Computed values

LiZn2GaSe4 (I-42m), (101) surface
functional: r2SCAN+rVV10
γ_surf: 0.63 J/m^2